Task: estimate the SevenNet-l3i5 (machine-learned potential) result for Hf₂TiN₂O (I4/mmm, No. 139).
Answer: bulk modulus 245 GPa

Task: estimate the PET-OMat-S+D3(BJ) (machine-learned potential) result for Be₂AsI (P3m1, No. 156).
Answer: bulk modulus 37 GPa